First-principles data

Calculations on the reaction Ru(chd)(CO)3 → Ru(chd)(CO)2* + CO* (Ru(chd)(CO)3 = tricarbonyl(1,3-cyclohexadiene)ruthenium) at a full inhibitor layer of pyridine (bound by pyridine → C5H4N* + ½ H2; 4.7 per nm²), less one molecule per cell, on bare Cu(111) (1.48 nm² cell) with r²SCAN+rVV10 (remark: not checked against measurements; an unconfirmed saddle; the inhibitors move aside, over an unknown barrier) yield an ETS relative to the separated reactants of 0.63 eV, a transition-state energy relative to the adsorbed state of 1.30 eV and a change in transition-state energy due to the inhibitor (inhibited − uninhibited, most favorable site on each) of 1.68 eV.
With ωB97M-V//r²SCAN+rVV10, we obtain for the reaction [C4H9S]* + HfCl4 → Cl* + [C4H9S]HfCl3 at a full inhibitor layer of butanethiol (bound by BuSH + NH2* → C4H9S* + NH3; 3.4 per nm²), less one molecule per cell, on Si(100)-(2×1), with one NH2 and one H on each dimer, and every NH2 on the same side of the row (1.18 nm² cell) (remark: not checked against measurements; an unconfirmed saddle) an ETS relative to the separated reactants of -0.19 eV and a transition-state energy relative to the adsorbed state of 1.45 eV.
With r²SCAN+rVV10, we obtain for the reaction [C8H17O3P]H* + HfCl4 → [C8H17O3P]HfCl3* + HCl at a full inhibitor layer of octylphosphonic acid (bound by OctPO3H2 + OH* → PC8H18O3* + H2O; 4.1 per nm²) on amorphous SiO2 with 4.1 OH per nm² (1.45 nm² cell) (remark: not checked against measurements; a higher saddle may lie on the way; from a constrained structure, not a true saddle; one patch of a glass that a learned potential made; the slab has a lower form; the top may be a constrained point on the way into the layer) an ETS relative to the separated reactants of 0.02 eV.
Calculations on the reaction MoCl5 → MoCl4* + Cl* at a full inhibitor layer of trimethoxy(propyl)silane (bound by Si(nPr)(OMe)3 + H* → SiC5H13O2* + CH4O; 2.5 per nm²) on a-HfO2 slab with 6.7 surface OH per nm² (1.19 nm² of surface per supercell) with rev-vdW-DF2//r²SCAN+rVV10 (remark: not checked against measurements; from a constrained structure, not a true saddle; one patch of a glass that a learned potential made) yield an ETS relative to the separated reactants of 1.09 eV, a transition-state energy relative to the adsorbed state of 1.67 eV and a change in transition-state energy due to the inhibitor (inhibited − uninhibited, most favorable site on each) of 3.25 eV.
Calculations on the reaction [C5H7N2]* + Ru(tmm)(CO)3 → [C5H7N2]Ru(tmm)(CO)2* + CO (Ru(tmm)(CO)3 = tricarbonyl(trimethylenemethane)ruthenium) at a full inhibitor layer of 1,3-dimethylimidazol-2-ylidene (bound by IMe → C5H7N2* + ½ H2; 3.4 per nm²), less one molecule per cell, on clean TiN(100) surface (1.78 nm² of surface per supercell) with optB88-vdW//r²SCAN+rVV10 (remark: not checked against measurements; from a constrained structure, not a true saddle) yield an ETS relative to the separated reactants of 2.88 eV and a transition-state energy relative to the adsorbed state of 3.77 eV.
With optB88-vdW//r²SCAN+rVV10, we obtain for the reaction O-H* + HfCpCl3 → O-HfCl3* + CpH (HfCpCl3 = trichloro(cyclopentadienyl)hafnium) on disordered RuO2 layer on Ru(0001), with 3.8 OH per nm² (a model of ruthenium's native oxide) (1.57 nm² cell) (remark: r2SCAN+rVV10 missed its lab check on barriers; a structure isn't fully relaxed; its electronic state is in doubt; one patch of a glass that a learned potential made) an ETS relative to the separated reactants of -0.87 eV.
With optB88-vdW//r²SCAN+rVV10, we obtain for the reaction Ru(EtCp)2 → C14H17Ru* + H* (by C-H scission; Ru(EtCp)2 = bis(ethylcyclopentadienyl)ruthenium) at a full inhibitor layer of 1,3-diisopropylimidazol-2-ylidene (bound by IiPr → C9H15N2* + ½ H2; 1.9 per nm²) on bare Ru(0001) (1.57 nm² cell) (remark: not checked against measurements) an ETS relative to the separated reactants of 0.72 eV, a transition-state energy relative to the adsorbed state of 1.61 eV, a change in transition-state energy due to the inhibitor (inhibited − uninhibited, most favorable site on each) of 2.39 eV and a reaction energy from the separated reactants to the adsorbed products of 0.22 eV.
With optB88-vdW//r²SCAN+rVV10, we obtain for the reaction O-H* + MoO2Cl2 → O-MoO2Cl* + HCl at a full inhibitor layer of pinacolborane (bound by HBpin + H* → BC6H12O2* + H2; 2.7 per nm²) on a-Al2O3 slab with 7.2 surface OH per nm² (1.11 nm² of surface per supercell) (remark: not checked against measurements; from a constrained structure, not a true saddle; one patch of a glass that a learned potential made; the slab has a lower form) an ETS relative to the separated reactants of 0.33 eV and a transition-state energy relative to the adsorbed state of 1.10 eV.
With optB88-vdW//r²SCAN+rVV10, we obtain for the reaction [C8H17S]* + Hf(NMe2)4 → NMe2* + [C8H17S]Hf(NMe2)3 (Hf(NMe2)4 = tetrakis(dimethylamido)hafnium) at a full inhibitor layer of 1-octanethiol (bound by OctSH → C8H17S* + ½ H2; 6.1 per nm²), less one molecule per cell, on clean (110) surface of tungsten (1.48 nm² of surface per supercell) (remark: not checked against measurements; an inhibitor lifts off the surface, over an unknown barrier; from a constrained structure, not a true saddle) an ETS relative to the separated reactants of 5.80 eV and a transition-state energy relative to the adsorbed state of 6.60 eV.
Calculations on the reaction C4H7O* + H2 → butanal + H* at a full inhibitor layer of butanal (bound by butanal → C4H7O* + ½ H2; 5.4 per nm²) on clean (111) surface of platinum (1.67 nm² of surface per supercell) with RPBE//r²SCAN+rVV10 (remark: r2SCAN+rVV10 missed its lab check on layers' densities and losses; a barrierless path may exist; a higher saddle may lie on the way; an unconfirmed saddle) yield an ETS relative to the separated reactants of 1.02 eV.
Calculations on the reaction C6H11* + H2O → C6H12O + H* at a full inhibitor layer of 3-hexyne (bound by hexyne + H* → C6H11*; 2.8 per nm²) on wz-CoO(0001) with 5.7 bridging OH nm⁻², as a model of the native oxide on cobalt (1.40 nm² of surface per supercell) with HSE06-D3(BJ)//r²SCAN+rVV10 (remark: r2SCAN+rVV10 missed its lab check on layers' densities and losses; a higher saddle may lie on the way; a lower path may exist) yield an ETS relative to the separated reactants of 1.48 eV.
Calculations on the reaction [C5H14NSi]* + HfCl4 → Cl* + [C5H14NSi]HfCl3* at a full inhibitor layer of (dimethylamino)trimethylsilane (bound by SiMe3(NMe2) → SiC5H14N* + ½ H2; 1.9 per nm²) on bare cubic TaN(100), distorted (1.54 nm² cell) with optB88-vdW//r²SCAN+rVV10 (remark: not checked against measurements; from a constrained structure, not a true saddle; its electronic state is in doubt; other bonds change too; the ideal slab's distortion is peculiar to this cell; the true top may be higher) yield an ETS relative to the separated reactants of 1.50 eV and a transition-state energy relative to the adsorbed state of 3.98 eV.
Calculations on the reaction MoO2Cl2 → MoO2Cl* + Cl* at a full inhibitor layer of (dimethylamino)trimethylsilane (bound by SiMe3(NMe2) → SiC5H14N* + ½ H2; 2.0 per nm²) on bare Rh(111) (0.99 nm² cell) with rev-vdW-DF2//r²SCAN+rVV10 (remark: not checked against measurements; its electronic state is in doubt; r2SCAN+rVV10's magnetism here may be an artefact) yield an ETS relative to the separated reactants of -0.59 eV, a transition-state energy relative to the adsorbed state of 1.07 eV and a reaction energy from the separated reactants to the adsorbed products of -2.27 eV.
Calculations on the reaction Hf(NMe2)4 → C8H23HfN4* + H* (by C-H scission; Hf(NMe2)4 = tetrakis(dimethylamido)hafnium) at a full inhibitor layer of butylphosphonic acid (bound by BuPO3H2 → PC4H10O3* + ½ H2; 5.4 per nm²) on clean (0001) surface of cobalt (1.47 nm² of surface per supercell) with optB88-vdW//r²SCAN+rVV10 (remark: not checked against measurements; a surface atom is drawn up, over an unknown barrier; from a constrained structure, not a true saddle) yield an ETS relative to the separated reactants of 5.93 eV and a transition-state energy relative to the adsorbed state of 6.70 eV.
With HSE06-D3(BJ)//r²SCAN+rVV10, we obtain for the reaction Ge-H* + MoOCl4 → Ge-(MoOCl4·H)* on Si0.5Ge0.5(100) terminated with OH on the Si atom and H on the Ge atom of every dimer, on alternate sides of the row (1.22 nm² of surface per supercell) (remark: r2SCAN+rVV10 missed its lab check on barriers; one random arrangement of the alloy) an ETS relative to the separated reactants of -0.55 eV.
With rev-vdW-DF2//r²SCAN+rVV10, we obtain for the reaction [C4H9S]* + Hf(NMe2)4 → NMe2* + [C4H9S]Hf(NMe2)3 (Hf(NMe2)4 = tetrakis(dimethylamido)hafnium) at a full inhibitor layer of butanethiol (bound by BuSH + OH* → C4H9S* + H2O; 5.8 per nm²), less one molecule per cell, on hydroxylated hexagonal La2O3(0001), with 10.0 OH per nm² (1.20 nm² cell) (remark: not checked against measurements; from a constrained structure, not a true saddle; other bonds change too; the slab has a lower form; the surface has many forms, and lower ones may exist) an ETS relative to the separated reactants of 3.93 eV and a transition-state energy relative to the adsorbed state of 4.55 eV.
With r²SCAN+rVV10, we obtain for the reaction Ru(PhEt)(Et-chd·H)* + H2 → RuH(PhEt)(Et-chd·H)* + H* (with that H on an atom that held the fragment) on hydroxylated monoclinic ZrO2(-111), with 4.5 bridging OH per nm², carrying the product of O-H* + Ru(PhEt)(Et-chd) → O-Ru(PhEt)(Et-chd·H)* (1.33 nm² of surface per supercell) (remark: not checked against measurements; a higher saddle may lie on the way; a lower path may exist; an unconfirmed saddle; the reference surface relaxed to a lower form; the surface rearranged as it relaxed) an ETS relative to the separated reactants of 0.88 eV.